a 6-atom Ru cluster on bare α-Al2O3(0001) (unreacted with the surface) was studied in HSE06+D3(BJ)//r2SCAN+rVV10 (remark: the same calculation in r2SCAN+rVV10 missed its lab check; the program warned about an electronic state; the flat form isn't level), where its energy of the heaped or upright form less the flat-lying form equals 0.79 eV.

Within GGA-PBEsol, Ru_4 cluster on uncovered β-Si3N4(0001) (non-reacted adsorption configuration) (remark: the same calculation in r2SCAN+rVV10 missed its lab check; the surface is metastable, as it has a lower form) is found to have an energy of the heaped or upright form less the flat-lying form of 0.71 eV.

Within GGA-PBEsol, a 3-atom Rh cluster on θ-TaN(0001) with a full layer of NH in the sites of the next N (non-reacted adsorption configuration) (remark: the same calculation in r2SCAN+rVV10 missed its lab check; rests on an intact structure that is metastable against reacting with the surface; an idealized termination) is found to have an energy of the heaped or upright form less the flat-lying form of -0.83 eV.

Within HSE06+D3(BJ)//r2SCAN+rVV10, Ir_6/ZnO(10-10) (wurtzite, bare surface) (non-reacted adsorption configuration) (remark: the same calculation in r2SCAN+rVV10 missed its lab check; a larger cell may hold a lower, longer shape; rests on an intact structure that is metastable against reacting with the surface; the program warned about an electronic state; the flat form isn't level) is found to have an energy of the heaped or upright form less the flat-lying form of 0.03 eV.